According to HSE06 on r²SCAN geometries, a Zn atom (bonded to 4 O; 3.76 Å from the defect) at interstitial H (charge -1; as a hydroxyl; nearest metals Ga at 2.5 Å, In at 2.7 Å, Ga at 2.8 Å, In at 3.0 Å and Zn at 3.1 Å) in amorphous mixed oxide of indium, gallium and zinc in the atomic proportions 1:1:2 (remark: such values missed their lab check; a learned potential made the glass; the structure isn't a minimum in HSE06; metals trap two of the electrons, and in HSE06 such forms are almost never as stable as charge +1; includes a lasting rearrangement of the glass) has an electric quadrupole interaction constant C_Q(⁶⁷Zn) of 17.9 MHz.
At the rev-vdW-DF2 level, NHN* on the N-terminated ε-TaN(101̄1) surface shows a net Bader charge of the adsorbate of -1.44 e, a ΔΦ_ads at an area of 1.12 nm² per adsorbate of -0.12 eV and a harmonic ν_max of the adsorbate of 3337 cm⁻¹.
According to r2SCAN, t-Hf₀.₅Zr₀.₅O₂:Ca (P42/nmc) with 3.12% Ca on the cation sublattice and 1.56% charge-compensating V_O on the O sublattice (lattice-matched to the polar phase's (111) plane under 0% biaxial strain, own minimum-energy orientation, cation disorder from a single Zr₁₆Hf₁₅CaO₆₃ SQS) (remark: not checked against measurements) has a tr(ε∞)/3 of 4.85.
According to r²SCAN+rVV10, imidazole adsorbed on amorphous Al2O3 with 7.2 OH per nm² (molecular adsorbate, areal density 0.90 nm⁻²) (remark: one small patch, and a learned potential made the glass; the surface is metastable, as it has a lower form) has a net Bader charge of the adsorbate of 0.03 e and a change in vacuum level on adsorption of -1.30 eV.
According to r²SCAN+rVV10, the reaction [C5H9O2]* + MoCl5 → Cl* + [C5H9O2]MoCl4 at a full inhibitor layer of pivalic acid (bound by tBuCOOH + OH* → C5H9O2* + H2O; 2.8 per nm²), less one molecule per cell, on amorphous SiO₂ surface bearing 4.1 OH groups per nm² (lateral cell area: 1.45 nm²) (remark: not checked against measurements; one patch of a glass that a learned potential made; the slab has a lower form) has an E(adsorbed products) − E(separated reactants) of -0.27 eV and a ΔE, separated reactants → separated products of 0.00 eV.
At the ωB97X-D3(BJ) level, gaseous FeCl(CO)⁻ (triplet, anion of: carbonylchloroiron) shows a ZPE of 0.244 eV, a harmonic frequency of the softest vibrational mode of 84 cm⁻¹ and a maximum harmonic wavenumber ν̃_max of 1908 cm⁻¹.
At the rev-vdW-DF2//r²SCAN+rVV10 level, initially clean Ge(100)-p(2×2) with buckled dimers after adsorption of 0.8 HF molecules per nm² (lateral cell area of 1.28 nm²) (remark: r2SCAN+rVV10 missed its lab check on level shifts) shows a ΔV_vac relative to the unmodified surface, referenced to the bulk-like potential in the slab interior of 0.30 eV.
At the r²SCAN+rVV10 level, a wurtzite Al₀.₆₇Sc₀.₃₃N(0001) film sandwiched between Ti-terminated TiN(111) electrodes under short-circuit conditions (6 cation layers thick, ordered alloy with zigzag minority-cation chains, rock-salt TiN strained to match the film, abrupt single-domain model, interface with the polarization pointing away from it) (remark: not checked against measurements; the electrode is strained by up to 5.6%) shows an interlayer spacing between the last cation layer of the film and the first electrode layer of 2.47 Å, a buckling of the interfacial electrode plane of 0.09 Å, an areal charge density σ of the nearer electrode half from Bader analysis of 6.02 e/nm², an average atoms-in-molecules (AIM) charge q(N) of the film's outermost nitrogen of -2.18 e and a largest outward offset of the film's N from its terminal cation layer of 0.86 Å.
According to optB88-vdW//rev-vdW-DF2, CH₃C adlayer on the Si-terminated WSi₂(112) surface (tetragonal phase) (simulation cell of 1.24 nm² in the surface plane) (remark: not checked against measurements) has an average formation energy per adsorbed species at 0.8 per square nanometre, relative to CH₄ and H₂ in the gas phase of 1.32 eV, an average formation energy per adsorbed species at 3.2 per square nanometre, relative to CH₄ and H₂ in the gas phase of 1.38 eV and an average formation energy per adsorbed species at 4.8 per square nanometre, relative to CH₄ and H₂ in the gas phase of 1.54 eV.
At the PBE0-D3(BJ)//ωB97X-D3(BJ) level, the gas-phase dissociation GeH3(OtBu) → GeH2(OtBu) + H (remark: not checked against measurements) shows a 0 K bond dissociation energy of 3.34 eV.
According to LAK on r²SCAN geometries, an O atom (bonded to 2 In and 1 Ga; 3.47 Å from the defect) at an O vacancy (charge +2; the missing O was bonded to 2 In and 2 Zn; nearest metals In at 2.4 Å, Zn at 2.5 Å, Zn at 2.5 Å, In at 2.7 Å and Zn at 3.0 Å) in amorphous mixed oxide of indium, gallium and zinc in the atomic proportions 5:1:3 (remark: such values missed their lab check; a learned potential made the glass) has a C_Q(¹⁷O) of 5.06 MHz.
According to r²SCAN+rVV10, a free-standing (110) film of 3 cation layers cut from cubic (Fm-3m) HfO2 (bare, held to its symmetry) (remark: not checked against measurements; keeps its phase only while its symmetry is held; the k-mesh can miss a band edge) has an electron affinity (EA) based on the bulk conduction band edge, averaged over the top and bottom surfaces of 1.32 eV.